LaPd6Au in P4/mmm; r²SCAN; smallest palladium–palladium separation d_min: 2.74 Å; minimum La–Pd interatomic distance: 2.84 Å; minimum Pd–Au interatomic distance: 2.84 Å
barium nickel tungstate in Fm-3m; r²SCAN+U; elastic constant C11: 221 GPa; elastic constant C12: 106 GPa; elastic constant C44: 93.0 GPa
Na2BeSnCl6 in R3; r²SCAN+rVV10 shifted to the HSE06 gap; n_⊥c (λ = 589 nm): 1.82; index of refraction for c-polarized light (589 nm): 1.76
BaPt4Ga2 in P42/mnm; r²SCAN; calculated VBM–CBM gap: 0.00 eV
K3Co2PaO6 in C2/m; r²SCAN+U; absolute value of the spin moment μ_S at the Co site (SOC included): 2.64 μB; total spin moment M_spin with spin–orbit coupling (SOC): 5.99 μB per formula unit
LaInOSe2 in P4/nmm; r²SCAN shifted to the HSE06 gap; n_⊥c (λ = 589 nm): 2.96; index of refraction for c-polarized light (589 nm): 3.10
Mg3Zn2Al in Fd-3m; r²SCAN; optical dielectric constant (real part, 633 nm): -29; imaginary permittivity ε″ at 633 nm: 27
InGa3Sn3 in P63/m; r²SCAN; n(Ga 4p) per atom summed over filled states: 1.8; Ga 4p-band center vs. E_F (occupied states): -4.39 eV; n(Sn 5s) per atom summed over filled states: 1.6; Sn 5s-band center vs. E_F (occupied states): -6.42 eV; n(Sn 5p) per atom summed over filled states: 2.2; Sn 5p-band center vs. E_F (occupied states): -3.24 eV
Ba2CuGeSi2 in Fmmm; r²SCAN; interband contribution to ε_2 at 3 eV: 13; interband contribution to ε_2 at 5 eV: 7.6
Am2TaVO6 in P21/c; r²SCAN+U; n(V 3d) per atom summed over filled states: 3.4; V 3d-band center vs. E_F (occupied states): -1.40 eV; n(O 2p) per atom summed over filled states: 4.9; O 2p-band center vs. E_F (occupied states): -5.28 eV
BaPdInGe2 in I4mm; r²SCAN; interband contribution to ε_2 at 0.5 eV: 127; interband contribution to ε_2 at 0.75 eV: 91; interband contribution to ε_2 at 1 eV: 32; interband contribution to ε_2 at 1.25 eV: 19; interband contribution to ε_2 at 1.5 eV: 12; interband contribution to ε_2 at 2 eV: 12
Cs2RbMn2F7 in I4/mmm; r²SCAN+U; band gap pressure coefficient: 54.2 meV/GPa; calculated volume deformation potential of the band gap a_V: -2.46 eV; calculated volume deformation potential of the minimum direct band gap: -2.48 eV; logarithmic derivative of the magnetic moment with respect to volume: 0.04; inverse volume compressibility: 45.3 GPa